Relaxed structures from a DFT study of a vacancy of Si next to interstitial H in SiC (F-43m); 3C polytype

They can include metastable forms, forms that only their symmetry keeps from distorting, and reference structures, such as a clean host or a free molecule. Many lattices were held, and may come from another functional. Learned potentials proposed many of the starting structures, and made any amorphous part.

A supercell with the defect (45 C, 1 H and 44 Si atoms, charge -1, net moment 2 μB), relaxed in r2SCAN:
90
Lattice="6.535 6.535 -4.3567 -6.535 4.3567 -6.535 -6.535 4.3567 6.535" pbc="T T T"
Si -0.005 10.883 -10.882
C -1.09 9.795 -9.793
Si -0.002 8.713 -8.71
Si -2.177 10.894 -8.711
C -1.09 7.625 -7.626
C -3.259 9.813 -7.627
C 1.092 9.802 -7.624
Si -4.366 6.533 -6.548
Si -2.183 8.713 -6.537
Si 2.186 8.714 -6.535
Si -4.358 10.889 -6.536
C -1.082 5.455 -5.456
C 1.092 7.623 -5.451
C -5.446 5.443 -5.446
C -3.26 7.621 -5.437
C -5.451 9.811 -5.437
C -1.088 9.801 -5.448
C -3.268 11.98 -5.447
C -5.45 14.161 -5.445
Si -4.351 4.358 -4.358
Si -6.533 6.538 -4.363
Si -2.174 6.53 -4.355
Si 2.175 6.532 -4.354
Si -4.358 8.713 -4.362
Si 0.002 8.709 -4.36
Si -6.538 10.896 -4.354
Si -2.177 10.892 -4.358
Si -4.359 13.073 -4.361
C -1.167 3.356 -3.358
C -7.617 5.448 -3.268
C 1.091 5.449 -3.271
C -3.274 5.452 -3.263
C -5.449 7.628 -3.269
C -1.086 7.623 -3.267
C 3.257 7.624 -3.257
C -7.628 9.805 -3.266
C -3.267 9.802 -3.27
C 1.085 9.796 -3.274
C -5.447 11.983 -3.266
Si -2.16 4.345 -2.179
Si 2.169 4.349 -2.182
Si -6.531 4.356 -2.178
Si -8.71 6.534 -2.178
Si -4.358 6.537 -2.179
Si 0.003 6.53 -2.179
Si -6.538 8.715 -2.179
Si -2.176 8.714 -2.18
Si 2.173 8.716 -2.173
Si -8.721 10.893 -2.177
Si -4.354 10.894 -2.18
H -0.523 1.659 -1.66
C -3.266 3.267 -1.087
C -5.446 5.447 -1.088
C -1.088 5.452 -1.091
C -7.623 7.624 -1.088
C -3.268 7.627 -1.092
C 1.085 7.625 -1.085
C -9.8 9.8 -1.086
C -5.446 9.804 -1.094
C -1.094 9.803 -1.089
C -3.266 11.978 -1.09
C -1.153 1.025 -1.025
C 1.184 3.363 -1.004
Si -2.189 2.174 0.01
Si -0.002 4.348 -0.016
Si -4.354 4.358 0.003
Si -6.535 6.535 0.006
Si -2.173 6.536 -0.006
Si -8.712 8.715 0.004
Si -4.363 8.709 0.001
Si -0.002 8.718 0
Si -6.536 10.894 -0.004
Si -2.189 10.882 0.005
C -1.093 3.268 1.088
C -7.628 5.442 1.084
C -3.257 5.452 1.078
C -9.808 7.62 1.082
C -5.446 7.624 1.084
C -1.09 7.628 1.089
C -3.279 9.793 1.09
Si -6.537 4.371 2.186
Si -2.182 4.358 2.175
Si -8.696 6.535 2.189
Si -4.366 6.538 2.185
Si -6.534 8.702 2.189
Si -2.182 8.712 2.182
C -5.352 5.361 3.171
C -3.261 3.261 3.272
C -3.266 7.626 3.265
Si -4.366 4.371 4.358

A supercell with the defect (45 C, 1 H and 44 Si atoms, charge -1, net moment 2 μB), relaxed in HSE06:
90
Lattice="6.535 6.535 -4.3567 -6.535 4.3567 -6.535 -6.535 4.3567 6.535" pbc="T T T"
Si -0.006 10.882 -10.881
C -1.09 9.794 -9.792
Si -0.002 8.712 -8.709
Si -2.176 10.895 -8.711
C -1.09 7.625 -7.626
C -3.258 9.813 -7.627
C 1.092 9.802 -7.623
Si -4.364 6.533 -6.546
Si -2.183 8.713 -6.537
Si 2.186 8.714 -6.535
Si -4.358 10.889 -6.536
C -1.082 5.456 -5.456
C 1.092 7.623 -5.452
C -5.446 5.442 -5.446
C -3.26 7.621 -5.437
C -5.451 9.811 -5.437
C -1.088 9.8 -5.449
C -3.268 11.98 -5.448
C -5.45 14.16 -5.445
Si -4.351 4.357 -4.358
Si -6.533 6.538 -4.363
Si -2.173 6.529 -4.355
Si 2.176 6.533 -4.354
Si -4.358 8.713 -4.362
Si 0.002 8.709 -4.36
Si -6.538 10.896 -4.354
Si -2.177 10.892 -4.359
Si -4.359 13.073 -4.361
C -1.166 3.356 -3.357
C -7.616 5.448 -3.268
C 1.092 5.45 -3.271
C -3.274 5.452 -3.262
C -5.449 7.628 -3.269
C -1.086 7.623 -3.267
C 3.256 7.624 -3.256
C -7.628 9.805 -3.266
C -3.267 9.802 -3.27
C 1.085 9.795 -3.275
C -5.447 11.983 -3.266
Si -2.162 4.346 -2.178
Si -6.531 4.356 -2.178
Si 2.171 4.351 -2.183
Si -8.71 6.534 -2.178
Si -4.359 6.537 -2.18
Si 0.003 6.53 -2.18
Si -6.538 8.715 -2.179
Si -2.176 8.714 -2.18
Si 2.173 8.716 -2.172
Si -8.721 10.893 -2.177
Si -4.354 10.894 -2.18
H -0.526 1.659 -1.658
C -3.267 3.268 -1.086
C -5.446 5.447 -1.088
C -1.088 5.452 -1.091
C -7.623 7.624 -1.088
C -3.268 7.627 -1.092
C 1.085 7.625 -1.085
C -9.799 9.8 -1.086
C -5.446 9.804 -1.094
C -1.094 9.803 -1.09
C -3.266 11.977 -1.09
C -1.155 1.023 -1.023
C 1.184 3.364 -1.005
Si -2.19 2.173 0.012
Si -4.354 4.358 0.003
Si -0.003 4.35 -0.014
Si -6.535 6.534 0.005
Si -2.173 6.537 -0.006
Si -8.711 8.715 0.004
Si -4.363 8.709 0.001
Si -0.002 8.718 0
Si -6.536 10.894 -0.005
Si -2.19 10.88 0.006
C -1.093 3.268 1.089
C -7.628 5.442 1.083
C -3.257 5.453 1.077
C -9.808 7.619 1.082
C -5.446 7.625 1.083
C -1.091 7.628 1.089
C -3.28 9.792 1.09
Si -6.538 4.369 2.184
Si -2.183 4.358 2.176
Si -8.697 6.535 2.188
Si -4.364 6.539 2.183
Si -6.533 8.703 2.187
Si -2.182 8.712 2.182
C -5.352 5.362 3.17
C -3.261 3.261 3.272
C -3.266 7.626 3.265
Si -4.365 4.37 4.359

A supercell with the defect (45 C, 1 H and 44 Si atoms, charge -1, net moment 2 μB), relaxed in PBEsol:
90
Lattice="6.535 6.535 -4.3567 -6.535 4.3567 -6.535 -6.535 4.3567 6.535" pbc="T T T"
Si -0.004 10.885 -10.884
C -1.089 9.796 -9.795
Si -0.002 8.713 -8.71
Si -2.176 10.895 -8.712
C -1.091 7.625 -7.626
C -3.259 9.812 -7.628
C 1.092 9.801 -7.624
Si -4.369 6.533 -6.55
Si -2.184 8.712 -6.537
Si 2.186 8.714 -6.535
Si -4.359 10.887 -6.537
C -1.081 5.454 -5.455
C 1.092 7.624 -5.451
C -5.445 5.442 -5.445
C -3.261 7.619 -5.438
C -5.452 9.809 -5.438
C -1.089 9.799 -5.449
C -3.268 11.979 -5.448
C -5.449 14.16 -5.445
Si -4.351 4.357 -4.357
Si -6.533 6.538 -4.363
Si -2.174 6.528 -4.355
Si 2.176 6.533 -4.354
Si -4.358 8.712 -4.363
Si 0.001 8.709 -4.36
Si -6.539 10.895 -4.354
Si -2.177 10.891 -4.359
Si -4.359 13.071 -4.361
C -1.158 3.347 -3.349
C -7.617 5.448 -3.268
C -3.272 5.45 -3.261
C 1.092 5.45 -3.271
C -5.449 7.627 -3.269
C -1.086 7.622 -3.267
C 3.258 7.625 -3.258
C -7.629 9.804 -3.266
C -3.268 9.801 -3.27
C 1.084 9.797 -3.273
C -5.447 11.982 -3.266
Si -2.159 4.343 -2.176
Si 2.167 4.347 -2.182
Si -6.532 4.355 -2.178
Si -8.71 6.534 -2.177
Si -4.358 6.537 -2.178
Si 0.003 6.53 -2.179
Si -6.538 8.715 -2.179
Si -2.176 8.713 -2.18
Si 2.173 8.717 -2.172
Si -8.721 10.892 -2.177
Si -4.355 10.893 -2.18
H -0.505 1.678 -1.677
C -3.268 3.268 -1.085
C -5.447 5.446 -1.088
C -1.089 5.452 -1.09
C -7.623 7.623 -1.087
C -3.269 7.627 -1.091
C 1.085 7.625 -1.086
C -9.799 9.799 -1.085
C -5.446 9.804 -1.093
C -1.094 9.802 -1.09
C -3.267 11.977 -1.09
C -1.144 1.034 -1.034
C 1.174 3.353 -1.014
Si -2.187 2.175 0.009
Si -0.002 4.345 -0.017
Si -4.355 4.358 0.004
Si -6.536 6.534 0.006
Si -2.174 6.537 -0.005
Si -8.711 8.714 0.005
Si -4.362 8.709 0.001
Si -0.002 8.718 0
Si -6.536 10.894 -0.004
Si -2.187 10.884 0.005
C -1.093 3.268 1.089
C -7.629 5.441 1.083
C -3.259 5.453 1.079
C -9.807 7.618 1.083
C -5.446 7.625 1.084
C -1.091 7.628 1.09
C -3.277 9.794 1.09
Si -6.538 4.373 2.189
Si -2.184 4.358 2.176
Si -8.695 6.533 2.191
Si -4.368 6.538 2.188
Si -6.533 8.701 2.19
Si -2.181 8.713 2.182
C -5.362 5.372 3.182
C -3.262 3.262 3.272
C -3.265 7.626 3.265
Si -4.369 4.373 4.359

A supercell with the defect (45 C, 1 H and 44 Si atoms, charge -1, net moment 2 μB), relaxed in RPBE:
90
Lattice="6.535 6.535 -4.3567 -6.535 4.3567 -6.535 -6.535 4.3567 6.535" pbc="T T T"
Si -0.004 10.885 -10.884
C -1.089 9.796 -9.795
Si -0.002 8.713 -8.71
Si -2.177 10.894 -8.712
C -1.09 7.625 -7.626
C -3.26 9.811 -7.628
C 1.092 9.802 -7.624
Si -4.369 6.534 -6.551
Si -2.184 8.712 -6.537
Si 2.186 8.714 -6.535
Si -4.359 10.887 -6.537
C -1.081 5.453 -5.454
C 1.092 7.624 -5.451
C -5.445 5.442 -5.446
C -3.261 7.619 -5.439
C -5.452 9.809 -5.439
C -1.089 9.8 -5.449
C -3.268 11.979 -5.448
C -5.449 14.16 -5.445
Si -4.351 4.357 -4.358
Si -6.533 6.538 -4.363
Si -2.174 6.528 -4.355
Si 2.176 6.533 -4.354
Si -4.358 8.712 -4.363
Si 0.001 8.71 -4.36
Si -6.539 10.895 -4.355
Si -2.177 10.891 -4.359
Si -4.359 13.072 -4.361
C -1.154 3.343 -3.345
C -7.617 5.448 -3.268
C -3.272 5.449 -3.262
C 1.092 5.449 -3.271
C -5.448 7.627 -3.269
C -1.086 7.622 -3.267
C 3.258 7.625 -3.258
C -7.628 9.804 -3.266
C -3.267 9.801 -3.27
C 1.084 9.798 -3.273
C -5.447 11.982 -3.267
Si -2.158 4.342 -2.177
Si 2.166 4.346 -2.182
Si -6.532 4.356 -2.178
Si -8.711 6.534 -2.178
Si -4.358 6.536 -2.179
Si 0.003 6.53 -2.179
Si -6.537 8.715 -2.179
Si -2.176 8.714 -2.18
Si 2.173 8.717 -2.173
Si -8.721 10.892 -2.177
Si -4.354 10.893 -2.18
H -0.509 1.673 -1.672
C -3.267 3.268 -1.086
C -5.447 5.447 -1.088
C -1.089 5.452 -1.09
C -7.623 7.623 -1.088
C -3.268 7.627 -1.092
C 1.085 7.625 -1.086
C -9.799 9.799 -1.085
C -5.445 9.804 -1.093
C -1.094 9.803 -1.09
C -3.266 11.978 -1.09
C -1.142 1.036 -1.036
C 1.171 3.35 -1.018
Si -2.187 2.175 0.009
Si -0.002 4.345 -0.018
Si -4.355 4.359 0.004
Si -6.535 6.535 0.006
Si -2.174 6.537 -0.005
Si -8.711 8.715 0.005
Si -4.362 8.709 0.001
Si -0.002 8.718 0
Si -6.536 10.894 -0.004
Si -2.187 10.884 0.005
C -1.093 3.268 1.089
C -7.628 5.442 1.083
C -3.259 5.453 1.08
C -9.807 7.618 1.084
C -5.445 7.625 1.084
C -1.09 7.628 1.089
C -3.277 9.794 1.09
Si -6.537 4.374 2.19
Si -2.183 4.358 2.176
Si -8.694 6.534 2.192
Si -4.368 6.538 2.188
Si -6.533 8.7 2.191
Si -2.181 8.712 2.182
C -5.366 5.376 3.185
C -3.262 3.262 3.272
C -3.265 7.626 3.265
Si -4.369 4.374 4.358
